{"compound": "hexagonal ZrMn6AlSn5", "space_group": "P-6m2", "method": "PBEsol+DMFT", "calculated VBM–CBM gap [eV]": 0.00}
{"compound": "CoC4N6", "space_group": "Pnnm", "system": "Se substituting for N (next to 1 C), 1 in 24", "method": "DFT-PBEsol", "total magnetic moment per cell [μ_B]": 5, "largest local magnetic moment (spin contribution) [μ_B]": 1.451}
{"compound": "tetragonal MgCo2B2", "space_group": "I4/mmm", "method": "SCAN+rVV10", "N(E) within ~0.2 eV of EF [states/eV per atom]": 0.224}
{"compound": "orthorhombic Ti2ZnAl3", "space_group": "Cmmm", "system": "(100)-oriented surface, t_film = 3.8 Å", "method": "DFT (LDA)", "workfunction [eV]": 3.79}